Computed values

A surface O atom (bonded to H and Zn, and to Zr of the adsorbate; accepting an H bond from O; 0.1 Å above the adsorbate-free surface's top heavy atom) beside the adsorbed product of the step O-H* + Zr(NMe2)4 → O-Zr(NMe2)3* + HNMe2 on hydroxylated wurtzite ZnO(10-10), with 3.0 terminal OH, 3.0 bridging OH and 3.0 H2O per nm² (coverage 0.75 per nm²) was studied in PBEsol ΔSCF on r²SCAN+rVV10 geometries (remark: its lab check passed, but had no case like this; the product may have lower forms), where its core-level O 1s binding energy (from the vacuum level of the adsorbate-free surface, calibrated to one measured line) equals 536.44 eV and its core-level O 1s binding-energy shift (relative to the substrate's own line) equals 1.39 eV.